Task: estimate the transition-state theory on optB88-vdW//r²SCAN+rVV10 result for HfCl4 adsorbed on a full inhibitor layer of 1,2-ethanedithiol (bound by ethanedithiol + OH* → C2H5S2* + H2O; 3.3 per nm²) on amorphous HfO2 surface bearing 6.7 OH groups per nm² (1.19 nm² cell) (remark: not checked against measurements; one patch of a glass that a learned potential made; with estimated vibrations).
Answer: activation energy of non-dissociative desorption at 250 °C (Arrhenius) 1.19 eV, log10[k_des,mol (s⁻¹)] at 150 °C 4.0, log10[k_des,mol (s⁻¹)] at 250 °C 6.8 and log10[k_des,mol (s⁻¹)] at 350 °C 8.6